Computed values

Crystal	Space group	System	Functional	Remark	Result	experiment
TaNb6In	No. 200	-	SevenNet-0 (machine-learned potential)	without LO-TO splitting	highest phonon wavenumber at q = 0 (without LO–TO splitting) 206 cm-1	-
BaZnO2 (barium zinc oxide)	No. 152	-	DFT (PBEsol)	without LO-TO splitting	highest phonon wavenumber at q = 0 (without LO–TO splitting) 616 cm-1	-
Sc2CS	No. 122	-	OFR2	-	formation energy per atom -1.13 eV per atom	-
B1 scandium monoselenide	-	+0.75% biaxial strain in the (110) plane	DFT (r2SCAN)	-	lowest optical-branch frequency at the BZ center (negative for an imaginary mode) 225.6 cm-1	-
BiSb3Se6	No. 8	-	PET-OMAD-S+D3(BJ) (machine-learned potential)	-	lowest optical-branch frequency at the BZ center (negative for an imaginary mode) 47.87 cm-1	-
LaYCu2Se4	P-3m1	-	r2SCANh	-	theoretical band gap 2.56 eV	-
SnPtS2Se2	No. 12	-	optB88-vdW	-	mh* (harmonic average over directions) 0.403 m₀	-
ScGaAl2N4	No. 8	-2% uniaxial strain along [001]	DFT (r2SCAN)	-	ΔE vs. the undeformed cell 3.347 meV atom⁻¹; uniaxial stress σ (positive in tension) -4.466 GPa	-
MgCd2S2Te	No. 156	+4.5% biaxial strain in the (0001) plane, other dimensions held	DSH	-	theoretical band gap 1.57 eV	-
Sr2ScNbO6	Fm-3m	-	DFT (PBEsol)	doubtful	mh* (harmonic average over directions) 1.265 m₀	-
Ba3GeO5	No. 215	-	HSE12	-	electron effective mass 0.40 m₀	-
NiGa2Se4	No. 111	-	AM05	-	formation energy per atom -0.39 eV per atom	-
D1a Ni4W	-	-	DFT (PBEsol)	-	formation energy per atom -0.13 eV per atom	-
HfNi4Pt	No. 216	-	DFT (r2SCAN)	-	theoretical density 13.44 g cm⁻³; average nearest-neighbor distance ⟨dNN⟩ 2.494 Å; cell length a 6.699 Å; average distance from the Ni site to its 6 nearest neighbors 2.368 Å	-
HfRu2B2	No. 139	at 12 GPa	PET-MAD-S 1.6 (machine-learned potential)	-	cell volume per atom 11.7 Å3/atom	-
AlPS4 (aluminium thiophosphate)	No. 82	-	WC	doubtful	mh* (harmonic average over directions) 1.019 m₀	-
CdPbS2	R3m	-	SCAN+rVV10	-	cell volume per atom 29.1 Å3/atom	-
VMoSi4	No. 12	-	DFT (r2SCAN)	-	D(E) averaged from about 0.2 eV below to about 0.2 eV above EF 0.333 states/eV per atom; direction-averaged Drude plasma frequency 3.655 eV; direction-averaged ρλ 16.98 10⁻¹⁶ Ω m²	-
BaAgBiS3	No. 11	-	PET-MAD-S 1.6 (machine-learned potential)	without LO-TO splitting	highest phonon wavenumber at q = 0 (without LO–TO splitting) 256 cm-1	-
CaCuAl	No. 189	-	DFT (PBEsol)	-	elastic tensor component C33 102.7 GPa; elastic tensor component C44 43.48 GPa; νH 0.260; polycrystalline longitudinal sound velocity 5.405 km/s; polycrystalline transverse sound velocity 3.080 km/s; ΘD (elastic) 380.2 K	-
Ga2AlAsSb2	No. 44	on the lattice of Ga2AlPSb2	DFT (PBEsol)	without LO-TO splitting	highest phonon wavenumber at q = 0 (without LO–TO splitting) 342 cm-1	-
YCuTl5	P4/mmm	on the lattice of YCuIn5	HSEsol	-	lowest optical-branch frequency at the BZ center (negative for an imaginary mode) 50.73 cm-1	-
InGeSbSe4	No. 160	+6.75% shear strain between [11-20] and [0001]	optB86b-vdW	-	theoretical band gap 0.00 eV	-
BaTiO3 (barium titanium oxide)	No. 148	-	LDA+U	-	theoretical direct band gap 3.952 eV	BaTiO3 (P4mm): smallest direct gap = 3.05 eV (298 K, optical absorption)
Fr5CuO2Te	No. 123	-	PET-MAD-S 1.6 (machine-learned potential)	-	cell volume per atom 38.9 Å3/atom	-
Zn2In3AlO8	No. 166	-	HLE17	-	theoretical direct band gap 2.693 eV	-
AgInGeSe4	No. 82	-	DD-r2SCANH	-	theoretical direct band gap 2.139 eV	-
ordered Ba0.75Ca0.25Te	No. 65	-	PBEsol+D3(BJ)	-	cell volume per atom 37.6 Å3/atom	-
Ca2LaNbO6	No. 146	-1% biaxial strain in the (0001) plane	DFT (PBEsol)	-	ΔE vs. the undeformed cell 2.205 meV atom⁻¹; half-trace of the in-plane stress tensor (compression negative) -2.514 GPa	-
SrAg2Sn3	No. 191	-	DFT (PBEsol)	-	elastic tensor component C33 120.6 GPa; elastic tensor component C44 9.07 GPa; νH 0.405; polycrystalline longitudinal sound velocity 3.164 km/s; polycrystalline transverse sound velocity 1.265 km/s; ΘD (elastic) 144.6 K	-
Zn3Se2Te	C222	-	Stillinger-Weber (force field)	-	cell volume per atom 24.8 Å3/atom	-
CaZnSi	No. 12	-	DFT (PBEsol)	-	D(E) averaged from about 0.2 eV below to about 0.2 eV above EF 0.295 states/eV per atom; arithmetic mean of the Voigt and Reuss shear moduli 43.32 GPa; VRH Young's modulus 106.6 GPa; direction-averaged Drude plasma frequency 3.053 eV; direction-averaged ρλ 28.41 10⁻¹⁶ Ω m²; νH 0.230	-